DFT results

Formula & Theory & TS Cl···H distance (bond cleavage) [angstrom] & d(H–O) at the transition state for the incipient bond [angstrom] & Transition-state imaginary-mode wavenumber with immobile slab atoms, sign dropped [1/cm] & Total net Bader charge of the adsorbed species in the TS geometry [e] & Change in forward activation energy on including zero-point energy [eV] \\
\hline
the reaction HCl* + O* → OH* + Cl* on Al/Cu-terminated η2-CuAl(001) (axes b < c < a) & rev-vdW-DF2 & 1.31 & 2.87 & 224 & -1.68 & 0.01 \\